DFT results

Ti2Sn (P63/mmc, No. 194) (-2.4% biaxial strain in the (10-10) plane) was studied in r²SCAN+SOC, where its D(E) averaged from about 0.2 eV below to about 0.2 eV above EF equals 0.468 states/eV per atom, its E_strained − E_unstrained equals 17.02 meV atom⁻¹ and its average in-plane stress (tensile positive) equals -6.473 GPa. Within MS-B86bl, Fe2CoGe (F-43m) (+2% biaxial strain in the (110) plane) is found to have a D(E) averaged from about 0.2 eV below to about 0.2 eV above EF of 0.468 states/eV per atom, an average vF of 3.806 10⁵ m/s, a spin polarization ratio near the Fermi energy of 25.91 % and a max. atomic spin moment ms of 2.714 μB. TiO2 (Fd-3m, No. 227) was studied in r2SCAN, where its calculated minimum direct energy gap equals 3.790 eV. Experimentally, TiO2 (anatase, I41/amd) has a smallest direct gap of 3.5 eV. Within SCAN, CdCoF5 (Immm, No. 71) (spins alternating (001) planes) is found to have a magnetization M of 0.0 Bohr magnetons per atom.